Calculated properties

- a-SiO$_2$ (4.1 OH/nm²), MoOF4 adsorbed, simulation cell cross-section 1.45 nm²: r²SCAN+rVV10 (remark: one patch of a glass that a learned potential made; the slab has a lower form) dipole moment change per cell upon adsorption (positive end outward = positive) -0.25 e Å, zero-point energy correction to the adsorption energy 0.04 eV, harmonic-limit adsorption entropy at 250 °C, 1 bar -179 J/(mol K)